Calculated properties

tetragonal Au12AgZn3 (space group P4/mmm), neutral vacant Au site (site 3 of 5), pure-element reservoirs, 32-atom supercell
functional: r²SCAN
formation energy: 0.4 eV

La8As3PSe4 (space group R-3m), neutral P-on-As antisite, 32-atom cell, from the pure elements
functional: r²SCAN+D4+SOC
remark: doubtful: it includes the strain energy of another functional's geometry
formation energy: -0.1 eV

tetragonal Ca2Cu3ZnGe4 (space group P-4m2), neutral vacant Ge site (site 3 of 3), pure-element reservoirs, 30-atom supercell
functional: r²SCAN+D3(BJ)
formation energy: 2.2 eV

LiMgFeO3 (space group C2), neutral Mg vacancy, 36-atom cell, from the pure elements
functional: PBEsol
formation energy: 4.4 eV